{"formula": "Mo", "sg": "Fddd", "xc": "LDA", "average DOS within approximately ±0.2 eV of the Fermi level [states/eV per atom]": 0.754, "mean carrier speed at the Fermi energy [10⁵ m/s]": 5.053}
{"formula": "TeSO6", "sg": "R-3", "case": "on the lattice of TeSeO6", "xc": "LDA", "remark": "without LO-TO splitting", "maximum zone-center phonon frequency (no LO-TO splitting) [1/cm]": 710}
{"formula": "Ta2HfSi6", "sg": "C222", "xc": "r²SCAN", "resistivity ρ at 300 K [micro-ohm cm]": 15.1}
{"formula": "LiTiPdAl", "sg": "F-43m", "xc": "PET-MAD-S 1.6+D3(BJ) (machine-learned potential)", "lowest optical phonon frequency at Γ (imaginary shown as negative) [1/cm]": 208.0}
{"formula": "NiTe", "sg": "R-3m", "case": "-1% uniaxial strain parallel to [1-100]", "xc": "PBEsol+DMFT", "largest persistent d-electron local moment in the paramagnet [Bohr magnetons]": 0.065, "max. instantaneous d moment [Bohr magnetons]": 1.007, "quasiparticle mass enhancement": 1.316}
{"formula": "SnGeS4", "sg": "P21", "xc": "PBEsol", "average volume per atom [Å³ per atom]": 25.8}
{"formula": "Al3Pt4La", "sg": "R-3m", "xc": "PBEsol", "elastic stiffness constant C33 [GPa]": 183.8, "elastic stiffness constant C44 [GPa]": 59.18, "VRH Poisson's ratio": 0.315, "longitudinal acoustic velocity (polycrystalline average) [km s⁻¹]": 4.326, "transverse sound velocity vt of the polycrystalline aggregate [km s⁻¹]": 2.250, "Debye temperature (elastic) [K]": 289.4}
{"formula": "WSc5YO12", "sg": "P1", "case": "(001) plane strained biaxially by -2%", "xc": "HSE06", "computed Eg^dir [eV]": 4.757}